Simulation summary

HSE06 run on zinc-blende InP (F-43m), -1.5% uniaxial strain along [111] finished: theoretical smallest direct gap = 1.280 eV [measured: unstrained InP (sphalerite, F-43m): band gap = 1.3 eV]
PW91 run on ordered Mg₀.₅Zn₀.₅Se (P3m1) finished: direction-averaged hole mass mh (harmonic mean) = 0.341 m0
LDA (VWN) run on AlB2-type yttrium diboride finished: electronic DOS in a window of about ±0.2 eV centered on the Fermi energy = 0.332 states/eV per atom, Fermi-surface average of vF = 5.936 10⁵ m/s
PET-OMat-S (machine-learned potential) run on ordered Hf₀.₅Ti₀.₅B (P4/mmm) finished: elastic stiffness constant C44 = 19.48 GPa, Hill-averaged Poisson ratio = 0.370, longitudinal wave speed cL in a polycrystal = 5.564 km s⁻¹, polycrystalline shear wave velocity = 2.527 km s⁻¹, elastic Debye temperature θD = 360.9 K